| crystal | space group | system | method | remark | result |
|---|---|---|---|---|---|
| Cd7SSe2Te4 | Cm | - | DFT-PBE | - | lattice constant a 32.38 Å; cell length b 4.528 Å; unit-cell edge length c 6.375 Å; density ρ 5.389 g/cc; average nearest-neighbour interatomic distance 2.707 Å; lattice angle β of the conventional cell 101.3 ° |
| CoNiSi4 | R-3m | +2% biaxial strain in the (10-10) plane | CHGNet 0.3.0 (machine-learned potential) | - | strain-induced change in total energy 2.625 meV per atom; avg. in-plane stress (+ = tension) 2.297 GPa |
| GaB3N2P2 | P-6m2 | on the lattice of AlB3N2P2 | vdW-DF-cx | - | calculated E_g (direct) 0.673 eV |
| Mn2AgAl | P4/mmm | spins alternating (110) planes | DFT-PBEsol | - | total magnetic moment per atom 0.00 μB/atom |
| Pt3S2Se4 | C2/m | C2/m order with 39% unlike pairs | PBE+D3(BJ) | - | formation energy -0.40 eV atom⁻¹ |
| Sc4Al3N7 | R-3m | -4.5% biaxial strain in the (0001) plane | DFT-PBEsol | - | mean atomic volume 9.2 Å3/atom |
| PbTiO2Te | Pmm2 | - | DFT-PBE | doubtful: it includes the strain energy of another functional's geometry | formation energy -1.48 eV atom⁻¹ |
| ordered Cd0.5Zn0.5O | Pmc2_1 | +0.5% uniaxial strain along [100] | PW91 | - | calculated bandgap 0.18 eV |